Computed values

compound	symmetry	case	theory	remark	result	experimental value
Pb₃Se₂Te	No. 15	(0 1 0) surface plane, 6.6-Å-thick slab	rev-vdW-DF2	-	work function φ 4.64 eV	-
Cd₄ZnS₃Se₂	No. 8	-	PBEsol	-	me* 0.09 m_e	-
4Hc-TaSe₂	-	-	PBE+D3(BJ)	-	unit-cell parameter a 3.427 Å; cell length c 24.79 Å	a = 3.434 Å (4Hc)
AuCu3-type ScIn3	Pm-3m	(111) surface, 5.1 Å film	PBEsol	-	average distance from each atom to its closest neighbor 2.999 Å; extent of the slab's atomic coordinates along the surface normal 2.830 Å; shortest interatomic distance 2.999 Å	-
β-W-type Nb₃In	-	neutral missing In atom, In-rich limit, 32-atom supercell	PBEsol	-	defect formation energy 3.66 eV	-
α-quartz SiO₂	No. 152	(0001) surface plane, 9.1-Å-thick slab	PBE	-	ionization potential (IP) 8.36 eV	SiO2 (amorphous): ionisation energy = 9.4 eV
Ta₂O₅	No. 65	(0 1 0) surface plane, 19.5-Å-thick slab	PBEsol	-	electron affinity (EA) 4.79 eV	Ta2O5 (phase not stated): electron affinity = 3.3 eV
Sn₃PbS₂Se₂	-	atomically thin sheet	HSE06	doubtful: it includes the strain energy of another functional's geometry	mixing energy relative to isostructural Sn₂SSe and Pb₂SSe sheets 6.566 meV/atom	-
Mo2S3Se	Pmn21	sheet, 2 layers	HSE06@PBE	doubtful	electron affinity (EA) 4.24 eV	-
GaP	No. 166	neutral interstitial H atom, calculated in a cell of 28 atoms	LDA	-	largest displacement magnitude among host-lattice atoms 0.429 Å	-
Bi2Sb2SeTe5	C2/m	sheet, 2 layers	HSE06@PBE	-	calculated VBM–CBM gap 0.59 eV	-
Ti6CN5	C2/m	(010) surface, 13.6 Å film	PET-OMat-S (machine-learned potential)	-	E_surf 2.55 J/m^2	-
Mg₂CdHg₂S₅	No. 119	-	LDA	-	mh* (harmonic average over directions) 0.332 m_e; Hill shear modulus 17.27 GPa; Young's modulus E in the Hill approximation 47.57 GPa; c11 95.58 GPa; c12 43.68 GPa	-
ordered GaTe₀.₅S₀.₅	No. 187	-	PET-OMat-S+D3(BJ) (machine-learned potential)	-	average volume per atom 25.7 Å3/atom	-
Ga2YAl2N5	Cm	-	PBEsol	-	unit-cell parameter a 5.276 Å; b lattice parameter 3.047 Å; cell length c 12.47 Å; ρ 5.896 g/cm³; average distance from each atom to its closest neighbor 2.120 Å; mean bond length at the Y site for 6-fold coordination 2.299 Å	-
GeSi2N4	P21/m	Ga substituting for Ge, 1 in 4	RPBE	doubtful: the moment doesn't fit the electron count, so bands are partly filled on this k-mesh	M_tot per cell 0.706 μ_B; highest spin moment of any atom 0.076 μ_B	-
GeSi₄C	No. 156	neutral missing Ge atom, 24-atom host supercell, chemical potentials taken from the elemental phases	PBEsol	-	defect formation energy 3.25 eV	-
ordered MgS₀.₅Se₀.₅	No. 156	(112̄0) surface plane, 4.1-Å-thick slab	PBE	-	calculated lowest direct bandgap 3.431 eV	-
CuPt-ordered In2PAs	R3m	neutral Li interstitial, 28-atom cell, from the pure elements	r2SCAN	doubtful	defect formation energy -0.29 eV	-
BaSnHf₂O₆	No. 38	-	PBE	-	average volume per atom 14.7 Å3/atom	-
In₄GaP₄As	No. 8	(0 1 0) surface plane, 4.1-Å-thick slab	PBEsol	-	ionization potential (IP) 5.37 eV	-
ZrGa₂	No. 65	Zn-on-Ga substitution (site 2 of 3), Zn doping level: 12.5%	PBE	-	unit-cell parameter a 3.995 Å; b lattice parameter 12.97 Å; cell length c 4.153 Å; average nearest-neighbor distance at the 12-coordinate dopant site 2.926 Å; ΔV/V (per-atom volumes) -0.455 %	-
RbAu	Pm-3m	-	r2SCAN	-	calculated widest band gap in the vicinity of the Fermi level 0.546 eV; calculated electronic gap between occupied and empty levels 0.546 eV	-
RuCoGeSi	No. 4	(1 0 0) surface plane, 4.6-Å-thick slab	r2SCAN	-	DOS within ~0.2 eV of EF 0.662 states/eV per atom; spin polarization near the Fermi level -13.55 %; highest spin moment of any atom 1.221 μ_B	-